MoFCl4⁻ + Cl dissociation channel of electron attachment to an isolated MoFCl5 molecule by CCSD(T)//ωB97X-D3(BJ) (remark: not checked against measurements; a large triples correction) => reaction threshold energy from thermochemistry at 0 K -2.75 eV
gas-phase dissociative ionization e⁻ + Zr(OMe)4(NCMe) → Zr(OMe)4 + MeCN⁺ + 2 e⁻, NCMe: acetonitrile by B2GP-PLYP-D3(BJ)//ωB97X-D3(BJ) (remark: not checked against measurements) => reaction threshold energy from thermochemistry at 0 K 12.36 eV
gas-phase ion-pair formation e⁻ + Nb(tBu)F4 → Nb(tBu)F3⁺ + F⁻ + e⁻ by r2SCAN-D4//ωB97X-D3(BJ) (remark: not checked against measurements) => reaction threshold energy from thermochemistry at 0 K 9.01 eV
gas-phase dissociative ionization e⁻ + CuF(hfac) → Cu(hfac)⁺ + F + 2 e⁻, hfac: hexafluoroacetylacetonato by B2GP-PLYP-D3(BJ)//ωB97X-D3(BJ) (remark: not checked against measurements) => reaction threshold energy from thermochemistry at 0 K 12.69 eV
gas-phase dissociative electron attachment e⁻ + PtCl2(PMe3) → PtCl(PMe3) + Cl⁻ by B2GP-PLYP-D3(BJ)//ωB97X-D3(BJ) (remark: not checked against measurements; includes a large, rough spin-orbit shift) => reaction threshold energy from thermochemistry at 0 K 0.03 eV
gas-phase ion-pair formation e⁻ + Mn(OH)(Me-amd) → Mn(OH)⁺ + Me-amd⁻ + e⁻, Me-amd: N,N'-dimethylacetamidinato by B2GP-PLYP-D3(BJ)//ωB97X-D3(BJ) (remark: not checked against measurements) => reaction threshold energy from thermochemistry at 0 K 9.65 eV
gas-phase ion-pair formation e⁻ + La(OH)(OEt)2 → La(OEt)2⁺ + OH⁻ + e⁻ by B2GP-PLYP-D3(BJ)//ωB97X-D3(BJ) (remark: not checked against measurements) => reaction threshold energy from thermochemistry at 0 K 8.11 eV
the gas-phase dissociative ionization e⁻ + Ta(NtBu)Br → Ta(NtBu) + Br⁺ + 2 e⁻ by CCSD(T)//ωB97X-D3(BJ) (remark: not checked against measurements; includes a large, rough spin-orbit shift; a ground state's spin is unsure) => reaction threshold energy from thermochemistry at 0 K 15.44 eV
gas-phase dissociative ionization e⁻ + GeMe3(SMe) → GeMe3 + SMe⁺ (rearranged) + 2 e⁻ by ωB97M-V//ωB97X-D3(BJ) (remark: not checked against measurements) => reaction threshold energy from thermochemistry at 0 K 11.23 eV
the gas-phase dissociative ionization e⁻ + GeH(NMe2)2 → Ge(NMe2)2⁺ + H + 2 e⁻ by CCSD(T)//ωB97X-D3(BJ) (remark: not checked against measurements) => reaction threshold energy from thermochemistry at 0 K 8.71 eV
fragmentation of an isolated Co(CO)2(NO)(NH3) molecule into Co(CO)2(NH3)⁻ and NO upon electron attachment by CCSD(T)//ωB97X-D3(BJ) (remark: not checked against measurements; some of this molecule's thresholds have a large triples correction) => reaction threshold energy from thermochemistry at 0 K 1.02 eV
gas-phase dissociative electron attachment e⁻ + Ti(tBu)(OMe)3 → Ti(OMe)3⁻ + tBu by ωB97M-V//ωB97X-D3(BJ) (remark: not checked against measurements) => reaction threshold energy from thermochemistry at 0 K 1.91 eV
the gas-phase dissociative ionization e⁻ + CoEt(CO)4 → Co(CO)4⁺ + C2H5 + 2 e⁻ by B2GP-PLYP-D3(BJ)//ωB97X-D3(BJ) (remark: not checked against measurements; the double hybrid and the other functionals disagree; a ground state's spin is unsure) => reaction threshold energy from thermochemistry at 0 K 10.51 eV
electron-impact ionization of the gaseous tetrahydrofuran adduct of WF6 with loss of neutral THF, giving WF6⁺ and 2 electrons, thf: tetrahydrofuran by PBE0-D3(BJ)//ωB97X-D3(BJ) (remark: not checked against measurements) => reaction threshold energy from thermochemistry at 0 K 13.87 eV
gas-phase ion-pair formation e⁻ + TiF2(NMe2) → TiF2⁻ + NMe2⁺ (rearranged) + e⁻ by B2GP-PLYP-D3(BJ)//ωB97X-D3(BJ) (remark: not checked against measurements) => reaction threshold energy from thermochemistry at 0 K 8.46 eV
gas-phase dissociative ionization e⁻ + BMe2(tBu) → BMe(tBu) + CH3⁺ + 2 e⁻ by CCSD(T)//ωB97X-D3(BJ) (remark: not checked against measurements) => reaction threshold energy from thermochemistry at 0 K 14.19 eV